r2SCAN meta-GGA gives the Mn-Ni-Cu compound MnNi2Cu (space group P4/mmm) a mean Bader basin volume (Mn) of 10.3 Å³, a mean Bader basin volume (Ni) of 11.9 Å³ and a mean Bader basin volume (Cu) of 11.6 Å³.
r²SCAN+rVV10 gives RbYbInSe3 (rubidium ytterbium indium selenide) (space group Cmcm) a mean Bader basin volume (Rb) of 29.1 Å³, a mean Bader basin volume (Yb) of 16.7 Å³, a mean Bader basin volume (In) of 20.1 Å³ and a mean Bader basin volume (Se) of 39.0 Å³.
r²SCAN+rVV10 predicts that MgIn2S4 (magnesium indium sulfide) (space group R-3m) has a mean Bader basin volume (Mg) of 5.8 Å³, a mean Bader basin volume (In) of 18.7 Å³ and a mean Bader basin volume (S) of 30.6 Å³.
r2SCAN meta-GGA predicts that the Ca-Ir-Zn compound CaIrZn2 (space group Cmcm) has a mean Bader basin volume (Ca) of 13.9 Å³, a mean Bader basin volume (Ir) of 26.4 Å³ and a mean Bader basin volume (Zn) of 17.7 Å³.